Ru(EtCp)(DMPD)–purge–N2H4–purge sequence for thermal ALD of Ru on a Ru(10-11) substrate, doses: 10 Pa for 2 s then 100 Pa for 10 s, with 5 s purges, dmpd: 2,4-dimethylpentadienyl; a mean-field microkinetic model on optB88-vdW//rev-vdW-DF2 (worse than guessing on published processes) (remark: this model missed its lab check; the model has no sink for the precursor's carbon, so any that stays limits growth; no growth of Ru; that may be false, as this functional puts deposition too far uphill); net Ru growth per cycle (300 °C) 0.026 atoms/nm²; net Ru growth per cycle (400 °C) 0.12 atoms/nm²